At the rev-vdW-DF2 level, COOH adsorbed on the Ru(0001) surface with 1.9 preadsorbed Cp ligands per nm² (periodic surface cell of 1.59 square nanometres) shows a shortest O–Ru bond length between adsorbate and surface of 2.17 Å, a shortest C–Ru bond length between adsorbate and surface of 2.03 Å, a d_max(O-C) within the adsorbate of 1.35 Å and an adsorbate O–H bond length of 0.98 Å.